DFT results

r2SCAN+rVV10//rev-vdW-DF2 run on reaction Ru(Me-amd)(CO)* → Ru(Me-amd)* + CO* on Ru(0001), Me-amd: N,N'-dimethylacetamidinate (remark: this method puts whole depositions too far uphill) finished: reaction energy (each species adsorbed separately) = 0.23 eV
optB88-vdW//r2SCAN+rVV10 run on clean Mo(110) surface, reaction [O]* + Ru(tmm)(CO)3 → [O]Ru(tmm)(CO)2* + CO (Ru(tmm)(CO)3 = tricarbonyl(trimethylenemethane)ruthenium) at a full inhibitor layer of acetic acid (bound by AcOH → C2H3O* + O* + ½ H2; 3.9 per nm²), 1.54 nm² cell (remark: not checked against measurements; the separated products may be too high) finished: reaction energy (from the separated reactants to the separated products) = 0.75 eV
LAK + defect scattering theory run on PdAl intermetallic (P2_13), nitrogen interstitial (remark: not checked against measurements) finished: residual resistivity in the dilute limit = 53.2 μΩ cm per at.%
HSE06 hybrid DFT run on wurtzite AlN with Sr on 8.33% of the cation sites and Zr on 8.33% of the cation sites, stress-free, one quasi-random Al40Sr4Zr4N48 cell (remark: not checked against measurements) finished: lattice constant a = 3.220 Å, lattice constant c = 5.086 Å
ωB97M-V//r2SCAN+rVV10 run on CoCl2(s) (R-3m), etch reaction CoCl2(s) + DME(g) → CoCl2(DME)(g) (DME = 1,2-dimethoxyethane) (remark: only r2SCAN+rVV10 has a lab check's verdict) finished: overall reaction energy per atom removed = 0.87 eV
RPBE//rev-vdW-DF2 run on reaction TaH* + H* → Ta* + H2* on N-terminated ε-TaN(10-11) (remark: probably too high; no saddle, and the path may rise further; a reactant or product has no intact minimum) finished: energy of the proposed path's top above the separately adsorbed reactants = 1.80 eV
r2SCAN meta-GGA run on c-boron nitride, carbon incorporated on the nitrogen sublattice, charge -1 finished: distance from C to B (the 4 nearest B) = 1.55 Å, stretching force constant between C and B (the 4 nearest B) = 16.7 eV/Å²
LAK on r2SCAN geometries run on non-crystalline In–Ga–Zn oxide with [In]:[Ga]:[Zn] = 1:3:2, Ga atom (neighbours O at 1.83, 1.84, 1.90 and 1.91 Å; nearest metal Zn at 2.97 Å; 2.79 Å from the defect) at interstitial H (charge 0; as H on metal; nearest metals Zn at 1.8 Å, Ga at 1.9 Å, Ga at 2.8 Å, Ga at 2.8 Å and Zn at 3.1 Å) (remark: a learned potential made the glass; this form is never the stable one in HSE06) finished: net s spin on the atom (in its PAW sphere) = -0.003 electrons, net p spin on the atom (in its PAW sphere) = -0.004 electrons, net d spin on the atom (in its PAW sphere) = 0.001 electrons
detailed balance with unit sticking on rev-vdW-DF2 run on cyclo[CH2CH2CH2CH2CH2CH2CH2CH2]/θ-CuAl2(001) (Al-terminated) (remark: this method missed its lab check on binding energies) finished: log10 of the desorption rate constant in s⁻¹ (200 °C) = 11.0, log10 of the desorption rate constant in s⁻¹ (300 °C) = 11.9, log10 of the desorption rate constant in s⁻¹ (400 °C) = 12.4
harmonic transition-state theory on r2SCAN+rVV10//rev-vdW-DF2 run on splitting of cyclo[CH(SiH3)CHCHCHCH] into cyclo[CH(SiH2)CHCHCHCH] and atomic hydrogen on silicon-terminated tetragonal MoSi2(112) (all species adsorbed) (remark: the same calculation in rev-vdW-DF2 missed its lab check on barriers) finished: log10 of the forward rate constant in s⁻¹ (200 °C) = -0.4, log10 of the forward rate constant in s⁻¹ (300 °C) = 1.7, log10 of the forward rate constant in s⁻¹ (400 °C) = 3.1, log10 of the reaction probability per collision from the gas (300 °C) = -1.5
r2SCAN+rVV10 run on methylated amorphous SiO2 (a model of SiOCH), with 2.8 Si-CH3 and 1.4 OH per nm², reaction O-H* + Ru(C6H6)(chd) → O-Ru(C6H6)(chd·H)* (Ru(C6H6)(chd) = (benzene)(1,3-cyclohexadiene)ruthenium), 1.45 nm² cell (remark: not checked against measurements; one patch of a glass that a learned potential made; the slab may have a lower form) finished: reaction energy (from the separated reactants to the adsorbed products) = -0.76 eV
rev-vdW-DF2//r2SCAN+rVV10 run on clean Al(110) surface after uptake of 8.9 S atoms/nm², 0.90 nm² cell (remark: a rebuilt layer, which a real surface needn't reach; r2SCAN+rVV10 missed its lab check on level shifts) finished: work function = 4.49 eV, change in work function from the unmodified surface = 0.23 eV
DFT (PBEsol) run on polar orthorhombic (Pca21) Hf0.5Zr0.5O2, (101) film at +1% biaxial strain, one quasi-random Hf16Zr16O64 cell, single domain, axis 1 the long one and 3 along the polarization as counted from fluorite (remark: not checked against measurements) finished: elastic constant C44 = 83 GPa, elastic constant C55 = 82 GPa, elastic constant C66 = 120 GPa
RPBE//rev-vdW-DF2 run on dissociation of adsorbed N2H4 into adsorbed NH2NH and H on Cu(111) (remark: not checked against measurements) finished: reaction energy (each species adsorbed separately) = 0.42 eV
LAK on r2SCAN geometries run on low-density amorphous InGaZnO4 (5.24 g/cm³), Ga atom (bonded to 4 O; 2.84 Å from the defect) at an O vacancy (charge +2; the missing O was bonded to 1 In, 1 Ga and 1 Zn; nearest metals In at 2.5 Å, Zn at 2.7 Å, Ga at 2.8 Å, Zn at 3.0 Å and In at 3.1 Å) (remark: such values missed their lab check; a learned potential made the glass) finished: quadrupole coupling C_Q of ⁷¹Ga = 24.9 MHz
PBEsol ΔSCF on r2SCAN+rVV10 geometries run on bare TiN (100) substrate, surface Ti atom (bonded to 5 N, and to F of the adsorbate; level with the adsorbate-free surface's top heavy atom; one of 4 alike) beside intact adsorbed MoF6, coverage 0.86 per nm² (remark: its lab check passed, but had no case like this) finished: core-level Ti 2p3/2 binding-energy shift (relative to the substrate's own line) = 0.19 eV
r2SCAN meta-GGA run on P_In near the interface of Al2O3 on InP(001) with In termination, 0.9 Å into the InP from interface 1, the upper cation-terminated (001) face of InP against Al2O3, at a site bonded to 3 O + 2 P (remark: one site in one model; one charge is only metastable; a charge may be bound only by the small cell; the same calculation in HSE06 missed its lab check) finished: transition level above valence band of InP (-1/-2) = 1.24 eV
HSE06 hybrid DFT run on Gd-substituted polar orthorhombic ZrO2 with Gd on 6.25% of cation sites and 1.56% of the O sites vacant to compensate it, stress-free, one quasi-random Zr30Gd2O63 cell (remark: not checked against measurements) finished: lattice constant a = 5.275 Å, lattice constant b = 5.085 Å, lattice constant c = 5.123 Å
r2SCAN meta-GGA run on interstitial F in amorphous In-Ga-Zn oxide (In:Ga:Zn = 3:1:1), charge -1, as a fluoride ion, with F bonded to Zn at 2.13 Å, In at 2.21 Å, Ga at 2.24 Å (remark: a learned potential made the glass) finished: highest harmonic wavenumber of the defect's atoms, with the host held = 358 cm-1, Bader charge of that F = -0.81 e
transition-state theory on r2SCAN+rVV10 run on Cu2O(100) surface bearing 5.6 bridging OH groups per nm², representing the native oxide of copper, tricarbonyl(trimethylenemethane)ruthenium adsorbed on a full inhibitor layer of (dimethylamino)trimethylsilane (bound by SiMe3(NMe2) + H* → SiC3H9* + C2H7N; 2.8 per nm²), 1.43 nm² cell, gas at 10 Pa (remark: not checked against measurements; with estimated vibrations) finished: log10 of the equilibrium fractional coverage by the intact molecule, ignoring reactions (250 °C) = -11.3
ωB97M-V//ωB97X-D3(BJ) run on gas-phase ionizing electron–Ru(O2CH)3 collision yielding Ru(O2CH)2 + O2CH⁺ + 2e (fragment ion rearranged) (remark: not checked against measurements) finished: thermochemical threshold energy at 0 K = 10.76 eV
r2SCAN+rVV10//rev-vdW-DF2 run on CH3N(CH3)CCH(ads) → N(CH3)2(ads) + CHC(ads) on mixed-terminated (Al/Ni) NiAl(110) (remark: the same calculation in rev-vdW-DF2 missed its lab check) finished: activation barrier from the adsorbed reactant = 0.78 eV, energy of the transition state relative to the gas-phase reactant = -1.95 eV
r2SCAN-D4//ωB97X-D3(BJ) run on gas-phase reaction HfI4 + Si(O)(OSiH3)2 → Hf(OSiI(OSiH3)2)I3, second reactant: a molecular model of a silanone, which is an Si=O; surface modeled: silica (remark: not checked against measurements) finished: reaction enthalpy at 298 K = -287.0 kJ/mol
ωB97M-V/SMD//B3LYP-D4 with 12 explicit outer waters run on CH4N2O molecule in water, singlet; ligand, in any protonation state: urea finished: mean total intrinsic atomic orbital charge on the outer waters = -0.12 e
r2SCAN+rVV10 run on otherwise H-passivated Si(110) surface, reaction GeH3SiH3(g) → GeH3* + SiH3* (dissociative adsorption) at two bonded surface atoms (bare Si and bare Si), 1.25 nm² cell finished: zero-point correction to the activation barrier (from the adsorbed state) = -0.07 eV, zero-point correction to the transition-state energy (relative to the separated reactants) = -0.04 eV, zero-point correction to the adsorption energy before reaction = 0.02 eV, zero-point correction to the reaction energy (from the separated reactants to the product) = 0.06 eV
r2SCAN meta-GGA run on Si-doped antipolar orthorhombic Pbca ZrO2 with 6.25% of the cation sites occupied by Si, clamped to the polar phase's (001) plane at 0% biaxial strain, in its own lowest orientation, one quasi-random Zr30Si2O64 cell (remark: not checked against measurements) finished: shortest edge of the pseudocubic cell = 5.060 Å, middle edge of the pseudocubic cell = 5.072 Å, longest edge of the pseudocubic cell = 5.328 Å
LAK with a full core hole on r2SCAN geometries run on amorphous In-Zn oxide (In:Zn = 1:3), O atom (neighbours Zn at 2.02 Å (which has 4 O), Zn at 2.04 Å (4 O), Zn at 2.05 Å (4 O), In at 2.20 Å (5 O); 2.07 Å from the defect) at an O vacancy (charge +2; the missing O was bonded to 1 In and 3 Zn; nearest metals Zn at 1.9 Å, In at 2.6 Å, Zn at 2.7 Å, Zn at 2.7 Å and Zn at 3.1 Å), 1 eV broadening, energy scale calibrated to ZnO's measured peak (remark: not checked against measurements; a learned potential made the glass) finished: peak cross-section of the O K-edge absorption (1st of 3 peaks) = 1.04 Mb, peak cross-section of the O K-edge absorption (2nd of 3 peaks) = 0.50 Mb, peak cross-section of the O K-edge absorption (3rd of 3 peaks) = 0.56 Mb
transition-state theory on HSE06-D3(BJ)//r2SCAN+rVV10 run on a-Al2O3 (7.2 OH/nm²), reaction O-H* + Hf(NMe2)4 → O-Hf(NMe2)3* + HNMe2 (Hf(NMe2)4 = tetrakis(dimethylamido)hafnium) at a full inhibitor layer of ethanol (bound by EtOH + OH* → C2H5O* + H2O; 5.4 per nm²), less one molecule per cell,, 1.11 nm² cell, gas at 10 Pa (remark: not checked against measurements; from a constrained structure, not a true saddle; one patch of a glass that a learned potential made; the slab has a lower form; with estimated vibrations) finished: log10 of the net rate per site in s⁻¹, ignoring competing reactions (150 °C) = -14.2, log10 of the net rate per site in s⁻¹, ignoring competing reactions (250 °C) = -12.5, log10 of the net rate per site in s⁻¹, ignoring competing reactions (350 °C) = -11.4
ωB97M-V//ωB97X-D3(BJ) run on gaseous CH3SiCl2SiCl2 (remark: not checked against measurements) finished: adiabatic electron affinity = 2.97 eV
r2SCAN meta-GGA run on amorphous In2O3 (a-In2O3), In atom (bonded to 5 O; 3.79 Å from the defect) at interstitial H (charge -1; as a hydroxyl; nearest metals In at 2.6 Å, In at 2.7 Å, In at 3.0 Å, In at 3.1 Å and In at 3.2 Å) (remark: such values missed their lab check, which had only other elements; a learned potential made the glass; it may ionize in a larger cell; metals trap two of the electrons, and in HSE06 such forms are almost never as stable as charge +1; includes a lasting rearrangement of the glass) finished: quadrupole coupling C_Q of ¹¹⁵In = 202 MHz, field-gradient asymmetry η = 0.87
transition-state theory with Eckart tunneling on PBE0-D3(BJ)//ωB97X-D3(BJ) run on the gas-phase protolysis TaF5 + (CH3)2NNH2 → Ta(CH3N(CH3)NH)F4 + HF (remark: the same calculation in ωB97M-V missed its lab check on rates; the pair may be trapped as a complex) finished: log10 of the rate constant in cm³ molecule⁻¹ s⁻¹ (100 °C, high-pressure limit) = -15.4, log10 of the rate constant in cm³ molecule⁻¹ s⁻¹ (200 °C, high-pressure limit) = -15.4, log10 of the rate constant in cm³ molecule⁻¹ s⁻¹ (300 °C, high-pressure limit) = -15.3, log10 of the rate constant in cm³ molecule⁻¹ s⁻¹ (400 °C, high-pressure limit) = -15.3
ωB97M-V/C-PCM//B3LYP-D4 run on oxidation of the Si–Ge bond in the SiGe cluster model Si(GeH3)3-GeH3 by HO2⁻ in water, 3 further explicit waters, etchant at 1 mol/L, multistep oxidation (remark: this method missed its lab check; the change with temperature is unreliable; ωB97M-V's barriers for Ge and SiGe are far above those from measured etch rates) finished: log10 of the Eyring rate per bond in s⁻¹ (80 °C, 1 mol/L of etchant) = 1.9